First-principles data

We ran r²SCAN on the C–La complex (C<sub>O</sub>–La<sub>Hf</sub>) in monoclinic HfO<sub>2</sub> [P2<sub>1</sub>/c, no. 14] (charge +3, at a 3-fold site of O, C1 symmetry, local vibrational mode: the 3rd highest of 3) (remark: its lab check passed, but had no case like this; may lie within the host's longitudinal optical band) and found that its ν<sub>harm</sub> is 854 cm⁻¹ and its harmonic wavenumber ν̃ with the defect's carbon-12 atom replaced by carbon-13 is 850 cm⁻¹.
When the band of the antisymmetric C-H stretch of CH3 bonded to N (the higher in wavenumber of 2 such; one mode per cell) at the reacting site after the step O-HfCl3* + MeNH2 → O-HfCl2(NHMe)* + HCl (earlier: HfCl4 binds at O-H and loses Cl as HCl) on α-cristobalite SiO2(101) with 4.9 single silanols per nm² (1.6 nm² cell) is calculated with rev-vdW-DF2 (remark: not checked against measurements; the product may have lower forms), the integrated IR absorption intensity per cell, polarised along the surface normal is 6.7 km/mol.
When Mg at the Σ9 (114)[1-10] symmetric tilt grain boundary in bcc W (substituting on the most open W site, one solute atom per 0.85 nm²) is calculated with r²SCAN (remark: this method missed its lab check), the solute segregation energy, referenced to a substitutional site in bulk W (negative values favour segregation) is -1.36 eV.
We ran ωB97M-V/C-PCM//B3LYP-D4 on the aqueous oxidation of the Si-Si bond of SiH(OSiH3)(SiH3)-SiH3 (a cluster model of silicon's native oxide) by ClO⁻ (3 further explicit waters, etchant at 1 mol/L, a second alternative to the lowest path found, multistep oxidation) (remark: this method missed its lab check; only the oxidant's O transfer was searched, and its Cl transfer may be much faster) and found that its ΔG‡(25 °C, largest rise from reactants or any earlier minimum) is 43.5 kJ mol⁻¹.
When the gas-phase protolysis Pt(MeCp)(CH3)2Cl + HCl → Pt(MeCp)(CH3)Cl2 + CH4 is calculated with ωB97X-D3(BJ), the newly formed Pt–Cl bond distance in product 1 is 2.31 Å, the Mayer bond order of the first product's new platinum–chlorine bond is 0.82, the Hirshfeld partial charge on the Pt atom of the first product is 0.50 e, the newly formed H–C bond distance in product 2 is 1.10 Å and the second-product Mayer bond order for the newly created H–C bond is 1.00.
We ran optB88-vdW on rev-vdW-DF2 geometries on an ordered monolayer of the thiol C2H6S (R-SH → RS* + ½ H2, R = ethyl) on pristine (111) facet of Al (4.15 × 10¹⁴ molecules/cm², 2 per cell) (remark: not checked against measurements; a thicker slab binds a little more weakly) and found that its average reaction energy per adsorbate (uncoated surface and gas as reference, negative = favourable) is -1.35 eV.
We ran ωB97M-V//ωB97X-D3(BJ) on the product complex (PC) for the ligand exchange RhF<sub>6</sub>(g) + Zn(C<sub>2</sub>H<sub>5</sub>)<sub>2</sub>(g) → Rh(C<sub>2</sub>H<sub>5</sub>)F<sub>5</sub>(g) + Zn(C<sub>2</sub>H<sub>5</sub>)F(g) (quartet PES) (remark: not checked against measurements) and found that its relative enthalpy at 298 K (vs. separated reactants) is -563.3 kJ mol⁻¹.
When SiBrI* → SiBr* + I* on the Mo/Si-terminated (110) surface of tetragonal MoSi<sub>2</sub> is calculated with r²SCAN+rVV10//rev-vdW-DF2 (remark: the same calculation in rev-vdW-DF2 missed its lab check; no saddle, as the path falls straight to the products), the E<sub>max</sub>(proposed path) − E(adsorbed reactant) is 0.07 eV.